Computed values

Task: estimate the hybrid DFT (HSE06) result for Ra2GdNbO6 (Fm-3m).
Answer: theoretical VBM–CBM gap 4.41 eV

Task: estimate the r²SCAN+rVV10 result for Ca1 Cu1 (R-3m, rhombohedral).
Answer: nearest-neighbour spacing d(Cu–Cu) 2.38 Å and shortest Ca–Cu bond length 3.02 Å